{"compound": "B substituting for one Si atom at a depth of 2.1 Å in Sc-terminated ScSi(010)", "system": "axes c < a < b", "method": "BEEF-vdW on rescaled rev-vdW-DF2 geometries", "remark": "the same calculation in rev-vdW-DF2 missed its lab check on pure metals; run without spin, though it may be magnetic; reference state: run without spin, though it may be magnetic", "ΔE_seg (this site minus the equivalent site at 5.4 Å depth) [eV]": -0.02}
{"compound": "polar Pca2₁ phase of HfO2 with 12.5 cat.% Nb and N on 6.25% of anion sites", "system": "stress-free, one quasi-random Hf28Nb4O60N4 cell", "method": "r²SCAN+rVV10", "effective coordination number of Nb": 6.5, "mean bond length around Nb [Å]": 2.070, "effective coordination number of Hf": 6.8, "mean bond length around Hf [Å]": 2.132, "effective coordination number of O": 3.4, "mean bond length around O [Å]": 2.124}
{"compound": "scission of surface-bound MoO2(C2H4)I into surface-bound MoO2I and C2H4 on Mo(110)", "method": "optB88-vdW//rev-vdW-DF2", "remark": "the same calculation in rev-vdW-DF2 missed its lab check", "energy barrier for the surface reaction from the adsorbed initial state [eV]": 0.61}
{"compound": "nonpolar orthorhombic Pbcn polymorph of HfO2 at an Ca cation fraction of 3.12% and a compensating O-vacancy site fraction of 1.56%", "system": "clamped to the polar phase's (111) plane at +3% biaxial strain, in its own lowest orientation, one quasi-random Hf31CaO63 cell", "method": "DFT (PBEsol)", "remark": "not checked against measurements", "calculated electronic band gap (counting any defect levels) [eV]": 3.91}
{"compound": "gas-phase dissociative ionization e⁻ + GeMe2F2 → GeMe2F⁺ + F + 2 e⁻", "method": "PBE0-D3(BJ)//ωB97X-D3(BJ)", "remark": "not checked against measurements", "thermodynamic energy threshold E_thr at 0 K [eV]": 12.58}
{"compound": "VCl4 adsorbed on hydroxylated α-cristobalite SiO2(101) with 4.9 single Si–OH groups per nm²", "system": "coverage 0.61 per nm², intact", "method": "r²SCAN+rVV10", "shortest bond from adsorbate V to surface O [Å]": 2.18, "d_min(H···Cl) for O-H···Cl hydrogen bonds donated by the surface [Å]": 2.38, "largest adsorption-induced change in V-Cl bond length [Å]": 0.065}
{"compound": "oxygen interstitial (O_i) in amorphous InGaZnO4", "system": "at a site where it rests at charge 0 as a peroxide ion, with O bonded to Zn at 1.97 Å, Zn at 2.02 Å, In at 2.52 Å, and O bonded to Ga at 1.92 Å, In at 2.23 Å", "method": "HISS", "remark": "a learned potential made the glass; not checked against measurements, and a related check on crystals missed; a single hole may be bound too weakly; one site in one model; a lower form of another sort isn't counted", "trap depth E_c − E_t (0/-) [eV]": 0.67, "trap depth E_c − E_t (-/2-) [eV]": 1.78, "trap level E_t − E_v (0/-) [eV]": 2.76, "trap level E_t − E_v (-/2-) [eV]": 1.65}
{"compound": "gas-phase reaction Mg(OMe)2 + H2O → Mg(OH)(OMe) + MeOH", "method": "PBE0-D3(BJ)", "remark": "not checked against measurements; the saddle lies below the separated products; the reactants first form a complex; the barrier from the reactants' complex may be much higher", "one-step barrier height in enthalpy at 298 K with respect to the free reactants [kJ mol⁻¹]": -87.7, "ΔS‡ (298 K, 1 bar), one step, relative to separated reactants [J/(mol K)]": -132}